First-principles data

At the GGA-PBEsol level, Hf₄Ta₂TlB₈Bi (space group Imm2) shows a net spin moment of 0.00 μ_B/atom. According to r2SCAN+rVV10, Bi₂AuTe₅ (space group R3̄m) has a net spin moment of 0.00 μ_B/atom. According to r²SCAN, CuMnS₂ (space group R3m) (remark: the magnetic order is undecided) has a net spin moment of 1.00 μ_B/atom. According to GGA-PBEsol, rutile TiO2 (space group P42/mnm) has a net spin moment of 0.00 μ_B/atom.